First-principles data

InGaZnO4 in a low-density amorphous state at 5.53 g/cm³, O atom (neighbours Ga at 1.88 Å (which has 4 O), Zn at 1.96 Å (4 O), In at 2.40 Å (6 O), In at 2.41 Å (6 O)), melt-quench model no. 3, without defects by r²SCAN ΔSCF (remark: not checked against measurements; a learned potential made the glass) -> ΔEB(O 1s) with respect to the pristine-film O average -0.22 eV
monoclinic HfO2(001) film on an amorphous SiO2 substrate, O atom (bonded to 1 H at 0.97 Å and 2 Hf at 2.06 to 2.17 Å; bonded to the added H; 0.5 Å into the monoclinic HfO2 from the interface) at an O vacancy with added 2 H (charge +4; 0.9 Å into the amorphous SiO2 from the interface) in a stack by PBEsol ΔSCF on HSE06 geometries (remark: atoms' shifts narrowly missed their lab check; one small model of the interface; includes a wider rearrangement of the stack; atoms move off their sites; the passivant doesn't stay bonded at the defect; the defect has rebonded away from its first site) -> O 1s core-level shift relative to the same atom in the defect-free structure 1.76 eV, initial-state contribution to the O 1s core-level shift relative to the same atom without the defect 1.54 eV, contribution of final-state screening to the oxygen 1s XPS shift compared with the same atom without the defect 0.22 eV
α-cristobalite SiO2(101) with 4.9 single silanols per nm², O atom (in C6H17HfN2O2; bonded to O and Hf) of the adsorbed product of the step O-Hf(NEtMe)3* + H2O2 → O-Hf(NEtMe)2(OOH)* + HNEtMe (earlier: Hf(NEtMe)4 binds at O-H and loses NEtMe as HNEtMe), coverage 0.61 per nm² by PBEsol ΔSCF on r²SCAN+rVV10 geometries (remark: not checked against measurements; the product may have lower forms; less sure, as electrons probably drifted into a level that the hole pulls down) -> O 1s binding energy shift relative to the O atom bonded to H and O in gas-phase H2O2 -3.48 eV
monoclinic gallium sesquioxide, substitutional phosphorus impurity at the gallium site (PGa), charge +2, on the Ga site with 4 O at 1.84 to 1.87 Å, atom: O with 1 P at 1.55 Å and 1 Ga at 2.14 Å, 1.6 Å from the defect by HSE06 ΔSCF on r²SCAN geometries (remark: such values missed their lab check) -> O 1s core-level shift relative to the same site in the perfect crystal 1.77 eV, ΔEB(O 1s) relative to the perfect-crystal O site average 1.87 eV
rutile tin(IV) oxide, substitutional sulfur impurity at the oxygen site (SO), charge 0, atom: O with 3 Sn at 2.03 to 2.10 Å, 2.8 Å from the defect by HSE06 ΔSCF on r²SCAN geometries (remark: such values missed their lab check) -> binding-energy shift of the O 1s photoemission peak from its position in the defect-free material -0.24 eV